compound & symmetry & case & theory & remark & result \\
\hline
HfTiMo$_2$W$_2$O$_{18}$ & I4mm & - & HSE06 & doubtful & net moment 0.00 μB/atom \\
MgPd$_2$Ga & Fm$\bar{3}$m & (110) face, 8.7 Å film & HSE06 & - & density of states within about 0.2 eV of the Fermi level 0.259 states/eV per atom \\
Y3GeTe2 & C2/m & Lu substituting for Y (site 2 of 2), 1 in 18 & PET-MAD-S 1.6 (machine-learned potential) & - & substitution energy 0.43 eV \\
Cs$_2$Mo$_3$As$_3$ & P$\bar{6}$m2 & silicon-on-arsenic substitution (site 2 of 2), 1 in 12 & r2SCAN & - & lattice constant a 10.86 Å; lattice constant c 4.454 Å; mean distance from the doped site to its 4 nearest neighbours 2.568 Å; change in volume per atom 0.241 % \\
Cu4MnSe4 & I-42m & (001) surface, 16.7 Å film & r2SCAN & - & net moment 0.34 μB/atom \\
CsLiPbSe$_2$ & - & thin film exposing the (001) face, about 10 Å thick (on the ordered crystal's own axes) & r2SCAN & - & ionization energy 3.95 eV \\
CaCuAs & P$\bar{6}$2m & - & MACE-MPA-0 (machine-learned potential) & - & lowest optical phonon at the zone centre (negative if imaginary) 68.13 cm⁻¹ \\
Na$_3$CuHg$_2$Ge$_2$S$_8$ & C2 & - & TASK & - & mean electron mass 0.28 m_e \\
Pd$_6$Au$_5$In & Immm & (001) face, 12.5 Å film & r2SCAN & - & mean distance to the nearest neighbour 2.755 Å; distance between the film's outermost nuclei 10.74 Å; shortest distance between two atoms 2.708 Å \\
ZnInAsSe & R3m & (11$\bar{2}$0) face, 8.3 Å film & PBEsol & - & ionization energy 5.29 eV \\
CoTi$_2$Se$_4$ & - & thin film exposing the (110) face, about 10 Å thick & optPBE-vdW & - & density of states within about 0.2 eV of the Fermi level 0.562 states/eV per atom; spin polarisation near the Fermi level -20.70 %; largest spin moment on one atom 0.819 μB \\
TiRuSi & Pnma & - & r²SCAN+rVV10 & - & density of states within about 0.4 eV of the Fermi level 0.442 states/eV per atom \\
ordered Ge$_{0.75}$Si$_{0.25}$C & Cm & (010) face, 9.8 Å film & r2SCAN & doubtful: it includes the strain energy of another functional's geometry & surface energy 1.00 J/m2 \\
Zr$_4$ZnGa & P4/mcc & - & PET-MAD-S 1.6 (machine-learned potential) & - & volume 20.3 Å³/atom \\
Ca$_2$Mg$_3$Ag & P6$_3$/mmc & mercury-on-silver substitution, 1 in 6 & HSE06 & - & density of states within about 0.4 eV of the Fermi level 0.510 states/eV per atom \\
SrPtWO$_6$ & P312 & (11$\bar{2}$0) face, 7.9 Å film & r2SCAN & doubtful: a missing or small moment may come from starting with too little spin, or none & surface energy 1.26 J/m2 \\
Cr$_2$Rh$_5$ & C2/c & - & MACE-MPA-0 (machine-learned potential) & - & volume 13.5 Å³/atom \\
InGa$_5$PSb$_5$ & P3m1 & zinc-on-gallium substitution (site 1 of 5), 1 in 20 & PBEsol & doubtful: the moment doesn't fit the electron count, so bands are partly filled on this k-mesh & net spin moment of the cell 0.636 μB; largest spin moment on one atom 0.044 μB \\
B2 CoFe & Pm-3m & In substituting for Fe, 1 in 16 & r2SCAN & - & density of states within about 0.4 eV of the Fermi level 0.352 states/eV per atom; spin polarisation near the Fermi level -26.87 %; net spin moment of the cell 73.43 μB; largest spin moment on one atom 3.112 μB \\
Ir$_2$PdSi$_2$ & P4/mbm & - & HSE06 & doubtful: it includes the strain energy of another functional's geometry & energy of formation -0.72 eV/atom \\
FrK$_2$H$_3$ & P$\bar{3}$m1 & - & PBEsol & without LO-TO splitting & top optical phonon 750 cm-1 \\
ordered In$_{1.5}$Ga$_{0.5}$S$_3$ & P1 & - & HSE06 & - & calculated band gap 2.34 eV \\
Zr2Ge & - & (100) film, about 8 Å thick, with Sb for the outermost Ge & PBEsol & - & calculated band gap 0.00 eV \\
CaCu2As2 & P-3m1 & Si substituting for As, 1 in 18 & vdW-DF2 & - & density of states within about 0.4 eV of the Fermi level 0.636 states/eV per atom \\